Formula & Symmetry & Case & Theory & DOS near EF (about ±0.2 eV) [states/eV per atom] \\
\hline
Cu2HgGeSeTe3 & Cm & on the lattice of Cu2HgGeSTe3 & DFT-PBEsol & 0.065 \\
Sc2CrCo3 & R-3m, rhombohedral & - & TM & 0.771 \\
MgSc3Ni2 & P4/mmm & - & DFT (r2SCAN) & 0.721 \\
copper germanium telluride & Imm2, orthorhombic & +1% [001] uniaxial strain & hybrid DFT (HSE06) & 0.067 \\